Simulation summary

Calculations on the band of the rock of GeH3 bonded to Ge (mixed with the rock of GeH3 bonded to Si; 2 modes per cell) at the reacting site after the step Ge2H6(g) → GeH3* + GeH3* (at neighbouring atoms of two dimers in one row (bare Si and bare Ge)) on Si (001) (2×1 phase, H-capped elsewhere) (cell area 2.4 nm²) with r²SCAN+rVV10 (remark: the product may have lower forms) yield a contribution of the assigned motion to the band of 70 %.
Calculations on the zirconium vacancy (V_Zr) in ZrAl3 (Pm-3m, No. 221) with RPBE + dilute-defect thermodynamics (remark: the same calculation in r2SCAN missed its lab check on diffusion in compounds) yield an apparent defect formation energy at 300 °C, stoichiometric composition of 0.59 eV, an apparent defect formation energy at 300 °C, 0.2 at.% excess Al of 0.00 eV and an apparent defect formation energy at 300 °C, 0.2 at.% excess Zr of 1.16 eV.
Calculations on gaseous SeH(OMe) (name: hydrido(methoxo)selenium) with binary-encounter-Bethe (BEB) theory on Hartree-Fock orbitals with an ωB97M-V threshold (remark: not checked against measurements) yield a total electron-impact ionization cross section at the peak of 8.53 Å² and a peak position of the electron-impact ionization cross section of 73 eV.
With r²SCAN+rVV10//rev-vdW-DF2, we obtain for CH3CH2C(O)CCHCCHCH on the (110) surface of molybdenum (remark: the same calculation in rev-vdW-DF2 missed its lab check) an energy of formation from CH4(g), H2O(g) and H2(g) of 5.49 eV.